Formula; Space group; Method; Result
monoclinic BaTi2Se5; P21/m, monoclinic; r2SCAN meta-GGA; "ρ_calc 5.07 g cm⁻³; formation energy with respect to competing phases 28 meV per atom; cohesive energy per atom 4.57 eV per atom; total DOS at the Fermi energy 0.29 per eV per atom"
orthorhombic GaAsSe(102) slab; Pnma, orthorhombic; r2SCAN meta-GGA; E_surf 0.33 J/m2
hexagonal WAlCN(10-10) slab; P63mc, hexagonal; r2SCAN meta-GGA; E_surf 2.86 J/m2
HfFeSi3; P63/mmc; r2SCAN meta-GGA; formation energy per atom -0.11 eV per atom